Task: estimate the rev-vdW-DF2 result for the band of the antisymmetric Si-O stretch of O bonded to C and Si (mixed with the skeletal bend at Si bonded to C and three O; one mode per cell) at the reacting site after the step O-H* + Si(nPr)(OMe)3 → O-Si(nPr)(OMe)2* + MeOH on (101) surface of α-cristobalite SiO$_2$ with 4.9 Q³ silanols/nm² (cell area 1.6 nm²) (remark: not checked against measurements; the product may have lower forms).
Answer: infrared intensity (per cell, field normal to the surface) 0.8 km/mol

Q: What does r2SCAN+rVV10 give for the band of the Si-H stretch of SiH bonded to three Si (the lower in wavenumber of 2 such; one mode per cell) at the reacting site after the step Si-H* + SiMe3(NMe2) → Si-SiMe3* + HNMe2 on fully H-covered Si(110) surface (one terminal H per first-layer Si) (cell area 1.3 nm²) (remark: not checked against measurements; this method's intensities are noisy on Si and Ge, and weak ones by twofold or more; the product may have lower forms)?
A: The infrared intensity (per cell, field normal to the surface) is 6.4 km/mol.